Simulation summary

DFT-r2SCAN run on Mn6CaGe6 (space group P6/mmm) finished: per-atom electron population of the occupied Mn(3d) states = 5.9, DOS-weighted average of E − EF over occupied Mn 3d states = -2.21 eV, per-atom electron population of the occupied Ge(4s) states = 1.5, DOS-weighted average of E − EF over occupied Ge 4s states = -8.96 eV, per-atom electron population of the occupied Ge(4p) states = 3.0, DOS-weighted average of E − EF over occupied Ge 4p states = -3.48 eV
DFT-r2SCAN run on InAu5Pd4 (space group P-1) finished: per-atom electron population of the occupied In(5p) states = 2.1, DOS-weighted average of E − EF over occupied In 5p states = -4.12 eV
DFT-r2SCAN run on Zr3HfC2S2 (space group P3m1) finished: per-atom electron population of the occupied Hf(5d) states = 2.9, per-atom electron population of the occupied Zr(4d) states = 2.9, DOS-weighted average of E − EF over occupied Zr 4d states = -3.68 eV, per-atom electron population of the occupied C(2p) states = 3.3, DOS-weighted average of E − EF over occupied C 2p states = -3.72 eV, per-atom electron population of the occupied S(3p) states = 4.6
DFT-r2SCAN run on InNi2Ho4Ge4 (space group C2/m) finished: per-atom electron population of the occupied Ho(5d) states = 2.2, DOS-weighted average of E − EF over occupied Ho 5d states = -2.61 eV, per-atom electron population of the occupied Ni(3d) states = 8.9, DOS-weighted average of E − EF over occupied Ni 3d states = -1.99 eV, per-atom electron population of the occupied In(5s) states = 1.1, DOS-weighted average of E − EF over occupied In 5s states = -6.10 eV
DFT-r2SCAN run on MnN2H4SO4 (space group Pccn) finished: per-atom electron population of the occupied Mn(3d) states = 5.2, centre of gravity of the occupied Mn 3d states with respect to the top of the valence band = -2.03 eV, per-atom electron population of the occupied N(2p) states = 3.9, centre of gravity of the occupied N 2p states with respect to the top of the valence band = -6.80 eV, per-atom electron population of the occupied H(1s) states = 0.4, centre of gravity of the occupied H 1s states with respect to the top of the valence band = -8.13 eV
DFT-r2SCAN run on LaCs3Sb2O6 (space group P-3m1) finished: per-atom electron population of the occupied Sb(5s) states = 1.3, centre of gravity of the occupied Sb 5s states with respect to the top of the valence band = -6.24 eV, per-atom electron population of the occupied Sb(5p) states = 1.8, centre of gravity of the occupied Sb 5p states with respect to the top of the valence band = -2.79 eV, per-atom electron population of the occupied O(2p) states = 5.0, centre of gravity of the occupied O 2p states with respect to the top of the valence band = -1.84 eV
DFT-r2SCAN run on La2NbO5 (space group I4/m) finished: per-atom electron population of the occupied O(2p) states = 4.8, centre of gravity of the occupied O 2p states with respect to the top of the valence band = -2.37 eV
DFT-r2SCAN run on AlY2LaN (space group P4/mmm) finished: per-atom electron population of the occupied La(5d) states = 2.1, DOS-weighted average of E − EF over occupied La 5d states = -2.11 eV, per-atom electron population of the occupied La(4f) states = 0.2, DOS-weighted average of E − EF over occupied La 4f states = -2.28 eV, per-atom electron population of the occupied Y(4d) states = 1.8, DOS-weighted average of E − EF over occupied Y 4d states = -2.06 eV
DFT-r2SCAN run on MgCoRuP2 (space group I-4m2) finished: per-atom electron population of the occupied Co(3d) states = 8.1, DOS-weighted average of E − EF over occupied Co 3d states = -2.30 eV, per-atom electron population of the occupied Ru(4d) states = 7.6, DOS-weighted average of E − EF over occupied Ru 4d states = -3.69 eV, per-atom electron population of the occupied P(3p) states = 3.7, DOS-weighted average of E − EF over occupied P 3p states = -5.75 eV
DFT-r2SCAN run on Y2Mg6Zr (space group P6/mmm) finished: per-atom electron population of the occupied Y(4d) states = 2.6, DOS-weighted average of E − EF over occupied Y 4d states = -1.25 eV, per-atom electron population of the occupied Zr(4d) states = 3.5, DOS-weighted average of E − EF over occupied Zr 4d states = -1.13 eV
r²SCAN+rVV10 run on HgAgCaCl5 (space group C2/c) finished: per-atom electron population of the occupied Ag(4d) states = 9.9, centre of gravity of the occupied Ag 4d states with respect to the top of the valence band = -1.58 eV, per-atom electron population of the occupied Hg(5d) states = 9.9, centre of gravity of the occupied Hg 5d states with respect to the top of the valence band = -5.81 eV, per-atom electron population of the occupied Cl(3p) states = 5.7, centre of gravity of the occupied Cl 3p states with respect to the top of the valence band = -2.18 eV
r²SCAN+U run on GaCuKF6 (space group Pnma) finished: per-atom electron population of the occupied K(3p) states = 6.0, centre of gravity of the occupied K 3p states with respect to the top of the valence band = -10.36 eV, per-atom electron population of the occupied Cu(3d) states = 9.1, centre of gravity of the occupied Cu 3d states with respect to the top of the valence band = -2.62 eV, per-atom electron population of the occupied Ga(4s) states = 0.4, centre of gravity of the occupied Ga 4s states with respect to the top of the valence band = -6.12 eV
DFT-r2SCAN run on SnCu4Pd7 (space group P-3m1) finished: per-atom electron population of the occupied Sn(5p) states = 2.6, DOS-weighted average of E − EF over occupied Sn 5p states = -4.40 eV
r²SCAN+rVV10 run on In2BaSe4 (space group I422) finished: per-atom electron population of the occupied Ba(5p) states = 6.0, centre of gravity of the occupied Ba 5p states with respect to the top of the valence band = -12.28 eV, per-atom electron population of the occupied In(5s) states = 1.0, centre of gravity of the occupied In 5s states with respect to the top of the valence band = -5.40 eV, per-atom electron population of the occupied In(5p) states = 1.6, per-atom electron population of the occupied Se(4p) states = 4.8
DFT-r2SCAN run on Al8Cu3Y3 (space group Immm) finished: per-atom electron population of the occupied Y(4d) states = 2.3, DOS-weighted average of E − EF over occupied Y 4d states = -2.16 eV, per-atom electron population of the occupied Cu(3d) states = 9.7, DOS-weighted average of E − EF over occupied Cu 3d states = -3.67 eV, per-atom electron population of the occupied Al(3p) states = 2.3, DOS-weighted average of E − EF over occupied Al 3p states = -3.18 eV
r²SCAN+U run on CrLaBa2O6 (space group C2/m) finished: per-atom electron population of the occupied Ba(5p) states = 5.9, centre of gravity of the occupied Ba 5p states with respect to the top of the valence band = -11.40 eV, per-atom electron population of the occupied La(5d) states = 1.4, centre of gravity of the occupied La 5d states with respect to the top of the valence band = -2.84 eV, per-atom electron population of the occupied La(4f) states = 0.3, centre of gravity of the occupied La 4f states with respect to the top of the valence band = -1.80 eV
DFT-r2SCAN run on Ga2Ni3Zr (space group P6_3/mmc) finished: per-atom electron population of the occupied Zr(4d) states = 3.1, DOS-weighted average of E − EF over occupied Zr 4d states = -2.60 eV, per-atom electron population of the occupied Ni(3d) states = 8.8, DOS-weighted average of E − EF over occupied Ni 3d states = -2.22 eV, per-atom electron population of the occupied Ga(4s) states = 1.2, DOS-weighted average of E − EF over occupied Ga 4s states = -7.28 eV
DFT-r2SCAN run on Co21B6Sb2 (space group Fm-3m) finished: per-atom electron population of the occupied Co(3d) states = 7.8, DOS-weighted average of E − EF over occupied Co 3d states = -2.46 eV, per-atom electron population of the occupied B(2p) states = 2.9, DOS-weighted average of E − EF over occupied B 2p states = -4.56 eV, per-atom electron population of the occupied Sb(5s) states = 1.5, DOS-weighted average of E − EF over occupied Sb 5s states = -11.04 eV
DFT-r2SCAN run on In2Ra3O5Br2 (space group I4/mmm) finished: per-atom electron population of the occupied Br(4p) states = 5.7, centre of gravity of the occupied Br 4p states with respect to the top of the valence band = -1.99 eV
r²SCAN+U run on CaMg30FeO32 (space group P4/mmm) finished: per-atom electron population of the occupied Fe(3d) states = 6.2, centre of gravity of the occupied Fe 3d states with respect to the top of the valence band = -3.24 eV, per-atom electron population of the occupied O(2p) states = 5.5, centre of gravity of the occupied O 2p states with respect to the top of the valence band = -3.87 eV
DFT-r2SCAN run on Tm2Ge2O7 (space group P4_12_12) finished: per-atom electron population of the occupied O(2p) states = 5.0, centre of gravity of the occupied O 2p states with respect to the top of the valence band = -1.82 eV
DFT-r2SCAN run on TaIrSn (space group F-43m) finished: per-atom electron population of the occupied Sn(5p) states = 3.0, centre of gravity of the occupied Sn 5p states with respect to the top of the valence band = -2.97 eV
DFT-r2SCAN run on CuPdLaGe2 (space group P4/nmm) finished: per-atom electron population of the occupied La(5d) states = 2.2, DOS-weighted average of E − EF over occupied La 5d states = -2.55 eV, per-atom electron population of the occupied La(4f) states = 0.2, DOS-weighted average of E − EF over occupied La 4f states = -1.80 eV, per-atom electron population of the occupied Pd(4d) states = 9.2, DOS-weighted average of E − EF over occupied Pd 4d states = -3.84 eV
r²SCAN+rVV10 run on C7H12CuN5S3 (space group P2_1/m) finished: per-atom electron population of the occupied Cu(3d) states = 9.7, centre of gravity of the occupied Cu 3d states with respect to the top of the valence band = -0.94 eV, per-atom electron population of the occupied C(2p) states = 2.5, centre of gravity of the occupied C 2p states with respect to the top of the valence band = -6.08 eV, per-atom electron population of the occupied N(2p) states = 3.8, centre of gravity of the occupied N 2p states with respect to the top of the valence band = -6.02 eV
DFT-r2SCAN run on Ga5Zn2Ag2 (space group P-1) finished: per-atom electron population of the occupied Ag(4d) states = 9.7, DOS-weighted average of E − EF over occupied Ag 4d states = -5.67 eV, per-atom electron population of the occupied Zn(3d) states = 10, DOS-weighted average of E − EF over occupied Zn 3d states = -7.81 eV, per-atom electron population of the occupied Ga(4s) states = 1.3, DOS-weighted average of E − EF over occupied Ga 4s states = -6.31 eV
r²SCAN+rVV10 run on C24H18Cl4N2O8 (space group P-1) finished: per-atom electron population of the occupied C(2p) states = 2.5, centre of gravity of the occupied C 2p states with respect to the top of the valence band = -6.07 eV, per-atom electron population of the occupied H(1s) states = 0.6, centre of gravity of the occupied H 1s states with respect to the top of the valence band = -6.83 eV, per-atom electron population of the occupied O(2p) states = 4.6, centre of gravity of the occupied O 2p states with respect to the top of the valence band = -4.52 eV
DFT-r2SCAN run on MoPdSr2O6 (space group C2/m) finished: per-atom electron population of the occupied Pd(4d) states = 8.5, centre of gravity of the occupied Pd 4d states with respect to the top of the valence band = -2.02 eV, per-atom electron population of the occupied Mo(4d) states = 3.4, centre of gravity of the occupied Mo 4d states with respect to the top of the valence band = -5.03 eV, per-atom electron population of the occupied O(2p) states = 5.0, centre of gravity of the occupied O 2p states with respect to the top of the valence band = -3.12 eV
DFT-r2SCAN run on Ru5MgSc6 (space group Immm) finished: per-atom electron population of the occupied Sc(3d) states = 1.8, DOS-weighted average of E − EF over occupied Sc 3d states = -1.81 eV, per-atom electron population of the occupied Ru(4d) states = 7.6, DOS-weighted average of E − EF over occupied Ru 4d states = -1.76 eV
DFT-r2SCAN run on La3Au7Ga4 (space group C2/m) finished: per-atom electron population of the occupied Ga(4s) states = 1.3, DOS-weighted average of E − EF over occupied Ga 4s states = -6.55 eV, per-atom electron population of the occupied Ga(4p) states = 2.3, DOS-weighted average of E − EF over occupied Ga 4p states = -3.02 eV
r²SCAN+U run on CrSbPoO6 (space group P-31c) finished: per-atom electron population of the occupied Po(6p) states = 1.6, centre of gravity of the occupied Po 6p states with respect to the top of the valence band = -5.33 eV, per-atom electron population of the occupied O(2p) states = 5.0, centre of gravity of the occupied O 2p states with respect to the top of the valence band = -3.28 eV
DFT-r2SCAN run on AlInNa2F6 (space group R3) finished: per-atom electron population of the occupied F(2p) states = 5.7, centre of gravity of the occupied F 2p states with respect to the top of the valence band = -3.92 eV
DFT-r2SCAN run on AuPdRhY (space group Pmmm) finished: per-atom electron population of the occupied Y(4d) states = 2.1, DOS-weighted average of E − EF over occupied Y 4d states = -2.81 eV, per-atom electron population of the occupied Rh(4d) states = 8.5, DOS-weighted average of E − EF over occupied Rh 4d states = -1.60 eV, per-atom electron population of the occupied Pd(4d) states = 9.3, DOS-weighted average of E − EF over occupied Pd 4d states = -2.69 eV